crystal  symmetry  case  functional  remark  result
α-cristobalite SiO2(101) with a surface Si–CH3 density of 4.9 nm⁻²  -  O atom (in C5H8O2; bonded to C, and to Si of the surface; accepting an H bond from O) of reacted acetylacetone (enol) (turned into C6H11O2 (with CH3 from the slab, on Si)), θ = 0.61 nm⁻²  r²SCAN ΔSCF on r²SCAN+rVV10 geometries  not checked against measurements; other products may be lower  O 1s binding energy minus that of O bonded to C in gaseous acetylacetone -0.42 eV; initial-state part of the O 1s shift (relative to O bonded to C in gaseous Hacac) 0.34 eV; final-state (screening) part of the O 1s shift (relative to O bonded to C in gaseous Hacac) -0.76 eV
a-TiO2 slab with 4.1 surface OH per nm²  -  reaction [C5H7O2]* + HfCl4 → Cl* + [C5H7O2]HfCl3* at a full inhibitor layer of acetylacetone (enol) (bound by Hacac + OH* → C5H7O2* + H2O; 2.0 per nm²), lateral cell area: 1.46 nm²  r²SCAN+rVV10  not checked against measurements; a higher saddle may lie on the way; one patch of a glass that a learned potential made  apparent activation energy relative to the separated reactants -0.69 eV; activation barrier from the adsorbed state 1.23 eV
m-ZrO2 (space group P21/c) with substitutional Al at 3.12% and Gd at 3.12% of cation sites plus charge-compensating vacancies at 1.56% of O sites  -  σ = 0, single SQS configuration, Zr30AlGdO63  r2SCAN meta-GGA  not checked against measurements  pseudocubic lattice parameter, shortest axis 5.164 Å; intermediate pseudocubic lattice parameter 5.224 Å; length of the longest pseudocubic cell edge 5.313 Å
bare Ru(0001)  -  reaction Ru(tmm)(CO)3 → C7H5O3Ru* + H* (by C-H scission; Ru(tmm)(CO)3 = tricarbonyl(trimethylenemethane)ruthenium) at a full inhibitor layer of thiophene (bound by thiophene → C4H4S*; 2.5 per nm²), 1.57 nm² cell, gas at 10 Pa  transition-state theory on rev-vdW-DF2//r²SCAN+rVV10  not checked against measurements; assumes that the H is carried off; with estimated vibrations  log10 of the net rate per site in s⁻¹ at 150 °C, for this reaction in the absence of competing ones -6.4; log10 of the net rate per site in s⁻¹ at 250 °C, for this reaction in the absence of competing ones -5.4; log10 of the net rate per site in s⁻¹ at 350 °C, for this reaction in the absence of competing ones -4.7
monoclinic ZrO2  -  Cu replacing Zr (Cu_Zr), charge +2, spin 3/2, about C1 symmetry, nucleus: Cu with 4 O at 1.80 to 1.84 Å, part of the defect, 1.84 Å from the atom with the most spin  HSE06 hybrid DFT  transition-metal guests' couplings missed their lab check; a lower, rearranged state exists; the ground state is unsure  Fermi contact contribution to the ⁶³Cu hyperfine coupling -32.9 MHz; axial hyperfine parameter b of copper-63 (A∥ = a_iso + 2b) 5.91 MHz
monolayer PtSe2 on a polar monolayer of α-In2Se3-type Ga2S3  -  1×1 on 1×1 cells, the polar layer strained to fit, the polar layer's dipole towards PtSe2, which lies on its fourfold side  optB86b-vdW  not checked against measurements  valence band maximum with respect to the top-surface vacuum level -5.777 eV; conduction band edge Ec relative to the vacuum level on the upper side -4.460 eV
diamond (C)  -  H on a lattice site (H_C), uncharged, unpaired electrons: 1, H shifted off its ideal site, 1E20 defects per cm³  HSE06 (partly with r²SCAN force constants) + T-matrix and Boltzmann transport  the same calculation in r2SCAN missed its lab check; leaves out scattering by the defect's spin or reorientation; from a small supercell, whose images affect the defect strongly  300 K lattice thermal conductivity with phonon MFPs boundary-limited to 20 nm 63.0 W m-1 K-1; 300 K lattice thermal conductivity with phonon MFPs boundary-limited to 100 nm 167 W m-1 K-1; 300 K lattice thermal conductivity with phonon MFPs boundary-limited to 1000 nm 351 W m-1 K-1
H interstitial in amorphous In-Zn-O (In:Zn = 1:3)  -  -  HSE06 hybrid DFT  a learned potential made the glass; not checked against measurements; some of its traps are shallow in r2SCAN, and may ionise in a larger cell  std. dev. across sites of the relative energy of OH with two neighboring trapped electrons vs. the hydride (charge -1) 0.45 eV
non-crystalline InGaZnO4  -  O atom (bonded to 1 In, 1 Ga and 1 Zn; to 1 In, 1 Ga and 2 Zn without the defect; 1.64 Å from the defect) at interstitial H (charge +1; as a hydroxyl; nearest metals Zn at 2.3 Å, Zn at 2.4 Å, Zn at 2.5 Å, In at 2.5 Å and In at 2.7 Å)  HSE06 on r²SCAN geometries  such values missed their lab check; a learned potential made the glass  nuclear quadrupole coupling constant C_Q of ¹⁷O 2.53 MHz
ZrF4 + AlCl3 → ZrClF3 + AlCl2F (gas-phase ligand exchange)  -  -  ωB97M-V//ωB97X-D3(BJ)  not checked against measurements  ΔrH(298 K) 0.1 kJ/mol; reaction Gibbs free energy (T = 100 °C, p = 1 bar) -7.4 kJ/mol; reaction Gibbs free energy (T = 200 °C, p = 1 bar) -9.4 kJ/mol; reaction Gibbs free energy (T = 300 °C, p = 1 bar) -11.3 kJ/mol; reaction Gibbs free energy (T = 400 °C, p = 1 bar) -13.2 kJ/mol
amorphous Si3N4 with 4.3 NH2 and 4.3 NH per nm²  -  reaction N-H* + Hf(MeCp)2Me(OMe) → N-Hf(MeCp)2(OMe)* + CH4 (Hf(MeCp)2Me(OMe) = methoxo(methyl)bis(methylcyclopentadienyl)hafnium) at a full inhibitor layer of butanal (bound by butanal → C4H8O*; 0.9 per nm²), 1.16 nm² cell, gas at 10 Pa  transition-state theory on r²SCAN+rVV10  not checked against measurements; its edge-sharing tetrahedra may be unusually reactive; one patch of a glass that a learned potential made; the slab has a lower form; with estimated vibrations  Arrhenius activation energy of the surface reaction starting from the adsorbed state at 250 °C 0.95 eV; log10 of the frequency factor for reaction of the adsorbed molecule in s⁻¹ at 250 °C 10.9; log10 of the surface reaction rate constant relative to the adsorbed state, k in s⁻¹, T = 250 °C 1.7; log10 kr (reverse reaction, kr in s⁻¹) at 250 °C -3.7; log10 of the reaction probability at 250 °C -7.8
In-Ga-O in the amorphous phase (In:Ga at. ratio 2:1)  -  O atom (bonded to 3 In and 1 Ga at 2.04 to 2.26 Å), pristine, quenched model 2  r²SCAN with semicore states  such values missed their lab check; a learned potential made the glass  nuclear quadrupole coupling constant C_Q of ¹⁷O -1.64 MHz
w-AlN:Gd with Gd at 41.7% of cation sites  -  zero pressure, single Al28Gd20N48 SQS realization, uniform (no nucleation or domain walls) switching through the layered hexagonal structure  HSE06 on r²SCAN+rVV10 geometries  not checked against measurements  barrier height for polarization switching 191.9 meV per formula unit
Ir5 cluster adsorbed on clean MgO(100)  -  adsorption only, no surface reaction  rev-vdW-DF2  the same calculation in r2SCAN+rVV10 missed its lab check; a larger cell may hold a lower, longer shape; the flat form isn't level  energy of the heaped or upright form less the flat-lying form -1.42 eV
rutile SnO2  P42/mnm, #136  Sn vacancy (V_Sn), charge -1, spin 1/2, about C1 symmetry, nucleus: Sn with 6 O at 1.95 to 2.10 Å, 4.43 Å from the atom with the most spin  HSE06 hybrid DFT  the state is in doubt; the isotropic part lacks core polarization  isotropic component of the tin-119 hyperfine tensor 14.8 MHz; axial component b of the tin-119 hyperfine tensor (A∥ = A_iso + 2b) -0.29 MHz
H_i in a-In-Ga-Zn-O (In:Ga:Zn = 1:1:2)  -  averaged over sites  HSE06 (relaxed in HSE06)  a learned potential made the glass; not checked against measurements; the RPA puts such levels lower in energy  Ec − E(+1/-1) (q = -1: hydride only) -0.82 eV